Computed values

Ba4GaTaO8 [Cmmm] by r²SCAN -> net magnetic moment μ 0.00 μB/atom
AuSi31 [Cm] by r2SCANh -> net magnetic moment μ 0.00 μB/atom
Cu2ZnIn2S5 [C2221] by HSE06 -> net magnetic moment μ 0.00 μB/atom
GdTiSbO6 [P312] by r²SCAN (remark: the magnetic order is undecided) -> net magnetic moment μ 0.78 μB/atom
ScZrPt [Pnma] by r²SCAN -> net magnetic moment μ 0.00 μB/atom
La7MnTa8O8N16 [P1] by HSE06 (remark: the magnetic order is undecided) -> net magnetic moment μ 0.10 μB/atom
NdVGe3 [P63/mmc] by PBEsol (remark: 4f moments left out) -> net magnetic moment μ 0.00 μB/atom
alpha-Zn3V2O8 by r²SCAN -> net magnetic moment μ 0.00 μB/atom
Fe14CoAl [Cmmm] by r²SCAN -> net magnetic moment μ 2.39 μB/atom
AsSeO4F3 [P212121] by HSE06+D3 -> net magnetic moment μ 0.00 μB/atom
Pb15Zr16OsO48 [P1] by r²SCAN (remark: the magnetic order is undecided) -> net magnetic moment μ 0.03 μB/atom
DyAg2In [Fm-3m] by r²SCAN (remark: 4f moments left out) -> net magnetic moment μ 0.00 μB/atom
CuZn2AlS4 [I-42m] by B3LYP -> net magnetic moment μ 0.00 μB/atom
Pr3BiO6 [R-3] by HSE06 (remark: 4f moments left out) -> net magnetic moment μ 0.00 μB/atom
Zr3SnO8 [P-1] by r²SCAN -> net magnetic moment μ 0.00 μB/atom
CaRh6Sb4 [P-6m2] by r2SCAN+rVV10 -> net magnetic moment μ 0.00 μB/atom
LiCu3Ru2O6 [C2/m] by r²SCAN -> net magnetic moment μ 0.00 μB/atom
Cs2AgTaTe4 [Fddd] by r2SCAN+rVV10 -> net magnetic moment μ 0.00 μB/atom
Cu(NH3)2(C2N3)2 [P21/c] by r2SCAN+rVV10 (remark: the magnetic order is undecided) -> net magnetic moment μ 0.05 μB/atom
Ca3NiSn3 [C2/m] by r²SCAN -> net magnetic moment μ 0.00 μB/atom
LiPt3B [P-62m] by r²SCAN -> net magnetic moment μ 0.00 μB/atom
ScNiSn [P-62m] by r2SCAN+rVV10 -> net magnetic moment μ 0.00 μB/atom
RbCd4As3 [R-3m] by r²SCAN -> net magnetic moment μ 0.00 μB/atom
Cd4BeSe5 [I-4] by r2SCAN+rVV10 -> net magnetic moment μ 0.00 μB/atom